When LaLuO6Sc2 in R3 is calculated with r2SCAN+D3(BJ)-ATM, the computed smallest valence-to-conduction band gap at the same k-point is 4.908 eV.
We ran WC on Cd5Te6Zn in P31m ((0001) biaxial strain, ε = -2%) and found that its E_strain is 5.997 meV atom⁻¹ and its mean in-plane stress σ∥ (positive = tensile) is -1.524 GPa.